DFT results

| Formula | System | Theory | Remark | Adsorption energy difference from the bare surface (positive if weaker) [eV] |
|---|---|---|---|---|
| N$_2$ on Mo(110) precovered with 1.7 ethylbenzene molecules per nm² | 1.75 nm² cell, PhEt: ethylbenzene | rev-vdW-DF2 | this method missed its lab check on clean surfaces; the search may have missed a lower arrangement of the layer; the clean surface's cell may differ in width | -0.03 |
| CH$_3$CH(CH$_3$)OH on MeCp-covered Ir(111) (MeCp coverage 1.9 nm⁻²) | lateral cell area: 1.61 nm² | RPBE//rev-vdW-DF2 | the same calculation in rev-vdW-DF2 missed its lab check on clean surfaces; the clean surface's cell may differ in width; it binds differently on the clean surface | 0.18 |
| N$_2$O adsorbed on the Ru(0001) surface precovered with 9.8 × 10^14 CO/cm² | lateral cell area: 1.02 nm² | optB88-vdW//rev-vdW-DF2 | the same calculation in rev-vdW-DF2 missed its lab check on clean surfaces; an adsorbed state may be short-lived | 0.37 |
| COOH on MeCp-covered Rh(111) (MeCp coverage 1.9 nm⁻²) | lateral cell area: 1.57 nm² | r²SCAN+rVV10//rev-vdW-DF2 | the same calculation in rev-vdW-DF2 missed its lab check on clean surfaces; the slab's lower magnetic state isn't used; the clean surface's cell may differ in width | -0.09 |